{"formula": "clean Ta(110) surface", "case": "surface Ta atom (bonded to 10 Ta, and to F and 3 C of the adsorbate; 0.1 Å above the adsorbate-free surface's top heavy atom) beside reacted hexafluorobutadiene (split into 4 × F (on Ta) and C4F2 (on Ta)), surface concentration Γ = 0.81 nm⁻²", "xc": "r²SCAN on r²SCAN+rVV10 geometries", "remark": "other products may be lower", "Ta Bader charge (ground state) [e]": 0.81, "Bader charge on core-ionised Ta, counting the hole's positive charge [e]": 0.12}
{"formula": "single interstitial Ta atom in a-SiO2", "case": "net charge 0, mean of per-cell minimum-energy sites", "xc": "r2SCAN", "remark": "a learned potential made the glass", "QTAIM charge of Ta [e]": 1.97, "total magnetisation [Bohr magnetons]": 1}
{"formula": "Ta_Zr in a-Cu50Zr50", "case": "unweighted average over sites", "xc": "r2SCAN", "remark": "a learned potential made the glass", "QTAIM charge of Ta [e]": 0.02, "volume of the Bader basin of Ta [Å3]": 21.0, "local moment on the Ta atom [Bohr magnetons]": 0, "first-neighbour distance of the Ta atom [Å]": 2.71}
{"formula": "bare, distorted (100) surface of cubic TaN", "case": "Ta atom (bonded to 5 N, and to N of the surface) of intact adsorbed Ta(NMe2)5, surface concentration Γ = 0.65 nm⁻²", "xc": "r²SCAN on r²SCAN+rVV10 geometries", "remark": "the thin slab distorts; the surface is metastable, as it has a lower form; partly dissociated, with a bond stretched by over 18%", "Ta Bader charge (ground state) [e]": 2.53, "Bader charge on core-ionised Ta, counting the hole's positive charge [e]": 2.06, "Bader electrons gained by the adsorbate upon core-hole creation (overestimates the charge transfer)": 1.13}
{"formula": "molybdenum phosphide", "sg": "P-6m2", "case": "vacancy-mediated migration of tantalum, occupying the Mo lattice site, associated with a missing Mo atom", "xc": "r2SCAN", "remark": "a structure wasn't relaxed in its final electronic state", "q_Bader(Ta) at the transition state [e]": 1.40, "transition-state tantalum magnetic moment [Bohr magnetons]": 0, "V_rel (saddle point) [Å3]": 7.0, "nearest tantalum-phosphorus distance at the transition state [Å]": 2.47, "nearest tantalum-molybdenum distance at the transition state [Å]": 3.19}
{"formula": "bare Cu(111)", "case": "Ta atom (in C8H24N4Ta; bonded to 4 N, and to Cu of the surface) of the adsorbed product of the step Ta(NMe2)5 → Ta(NMe2)4* + NMe2*, coverage 1.14 per nm²", "xc": "r²SCAN on r²SCAN+rVV10 geometries", "remark": "the product may have lower forms", "Ta Bader charge (ground state) [e]": 2.38, "Bader charge on core-ionised Ta, counting the hole's positive charge [e]": 1.94, "Bader electrons gained by the adsorbate upon core-hole creation (overestimates the charge transfer)": 1.02}